| Crystal | Space group | Case | Method | Remark | Result |
|---|---|---|---|---|---|
| reaction Ni(tmeda)Cl2* → Ni(CH3N(CH2)CH2CH2N(CH3)CH3)Cl2* + H* on Ni/Si-terminated NiSi(111) precovered with 7.8 Ni per nm² | - | 1.54 nm² cell, tmeda: tetramethylethylenediamine | harmonic transition-state theory on r2SCAN+rVV10//rev-vdW-DF2 | the same calculation in rev-vdW-DF2 missed its lab check on clean surfaces' barriers; an adsorbed state may be short-lived; it may split as it lands; may be too fast, as any rise to the separated fragments isn't counted; may be bound too weakly, as this method favours another spin | log10 of the forward rate constant in s⁻¹ at 200 °C 4.5; log10 of the forward rate constant in s⁻¹ at 300 °C 6.0; log10 of the forward rate constant in s⁻¹ at 400 °C 7.0 |
| Co(CO)2 adsorbed on the CO-precovered (6.6 nm⁻²), Al/Co-terminated CoAl(110) surface | - | 0.91 nm² surface supercell | RPBE//rev-vdW-DF2 | the same calculation in rev-vdW-DF2 missed its lab check on clean surfaces; the program warned about an electronic state; the layer rearranges into a higher form than its reference, and a lower one may exist; a ligand is bound by another atom than usual | ΔE_ads relative to the clean surface (positive = weaker adsorption) 1.47 eV |
| O-vacancy defect in a-In-Sn-Zn-O of metal composition In:Sn:Zn = 3:1:2 (atomic) | - | electron chemical potential at the CBM, ½O2 as the reservoir | HSE06 (relaxed in HSE06) | a learned potential made the glass; not checked against measurements; some of its traps are shallow in r2SCAN, and may ionise in a larger cell; at some sites another trap is over 1 eV lower | site-to-site variation (standard deviation) of ΔH_f for the defect with charge 0 0.38 eV |
| beta-Ga2O3 | C2/m | interstitial H next to interstitial O, net spin 1 μB at charge 0 and 0 μB at charge -1, in a metastable form at charge 0 | HISS | one charge is never the lowest (negative U); the host also self-traps holes; such values missed their lab check | vertical luminescence energy for valence-band hole capture, initial defect charge -1 0.49 eV; vertical photoionization energy for hole emission from charge state 0 4.89 eV |